First-principles data

formula, case, method, remark, "log10 k∞ (s⁻¹), upper bound, 200 °C", "log10 k∞ (s⁻¹), upper bound, 300 °C", "log10 k∞ (s⁻¹), upper bound, 400 °C"
the gas-phase reaction MoO → Mo + O, -, a collision-limit estimate on CCSD(T)//PBE0-D3(BJ), not checked against measurements, -41.1, -31.3, -24.4
gas-phase reaction Ru(CO)4(SMe2) → Ru(CO)4 + Me2S, -, a collision-limit estimate on ωB97M-V//PBE0-D3(BJ), not checked against measurements, 7.2, 9.2, 10.7
gas-phase reaction Ru(CO)4(OH2) → Ru(CO)3(OH2) + CO, -, a collision-limit estimate on r2SCAN-D4//PBE0-D3(BJ), not checked against measurements, 4.5, 6.8, 8.4
gas-phase reaction [BaCl2]2 → 2 BaCl2, -, a collision-limit estimate on r2SCAN-D4//PBE0-D3(BJ), not checked against measurements, -5.6, -1.4, 1.6
gas-phase reaction ZrEtCl3 → ZrCl3 + Et, -, a collision-limit estimate on ωB97M(2)//PBE0-D3(BJ), not checked against measurements, -11.5, -6.2, -2.5
gas-phase reaction Ti(MeCp)Cl3 → Ti(MeCp)Cl2 + Cl, -, a collision-limit estimate on PBE0-D3(BJ), not checked against measurements, -20.8, -14.2, -9.5
the gas-phase reaction SrCp2 → SrCp + Cp, -, a collision-limit estimate on ωB97M(2)//PBE0-D3(BJ), not checked against measurements, -22.2, -15.0, -10.0
gas-phase reaction Pd(PF3)2 → Pd(PF3) + PF3, -, a collision-limit estimate on ωB97M-V//PBE0-D3(BJ), not checked against measurements, 5.1, 7.3, 8.8
gas-phase reaction SnH3(NiPr2) → SnH3 + NiPr2, -, a collision-limit estimate on PBE0-D3(BJ), not checked against measurements, -6.6, -2.2, 0.9
the gas-phase reaction Ti(NMe2)3(dmae) → Ti(NMe2)3 + dmae, dmae: 2-dimethylaminoethoxo, a collision-limit estimate on PBE0-D3(BJ), not checked against measurements, -24.1, -16.2, -10.7
gas-phase reaction [Mg(NHtBu)2]2 → 2 Mg(NHtBu)2, -, a collision-limit estimate on r2SCAN-D4//PBE0-D3(BJ), not checked against measurements, -7.1, -2.1, 1.4
gas-phase reaction SiMe3(iPr-amd) → SiMe3 + iPr-amd, "iPr-amd: N,N'-diisopropylacetamidinato", a collision-limit estimate on ωB97M(2)//PBE0-D3(BJ), not checked against measurements, -22.4, -14.8, -9.5